DFT results

tetragonal intermetallic AgZnIn4 (P4/mmm)
functional: r²SCAN
wavelength (dip in reflectance): 400 nm
reflectance (dip in reflectance): 75 %